Calculated properties

Task: estimate the r2SCAN+rVV10 result for half-Heusler LiAlSi(110) on trigonal CuScS2(11-20).
Answer: interfacial work of separation 0.915 J/m², minimum distance across the interface d_min 2.26 Å and interface dipole -0.446 eV

Q: What does r2SCAN+rVV10 with HSE06 band edges give for perovskite KMgH3(110) contacted by tetragonal V8N(110) (remark: this method failed a lab check: a barrier's change between two metals on one substrate)?
A: The n-type Schottky barrier height is 0.591 eV and the p-type Schottky barrier height is 3.02 eV.

Task: estimate the r2SCAN+rVV10 with HSE06 band edges result for rhombohedral Al2O3(0001) with an orthorhombic As2O5(110) overlayer, lattice match 2.
Answer: VBO (As2O5 relative to Al2O3) 0.0827 eV and CBO (As2O5 relative to Al2O3) -4.32 eV

Q: What does r2SCAN+rVV10 with HSE06 band edges give for ε-GaSe(0001) with a hexagonal GaN(0001)A overlayer?
A: The VBO (GaN relative to GaSe) is -2.27 eV and the CBO (GaN relative to GaSe) is -0.850 eV.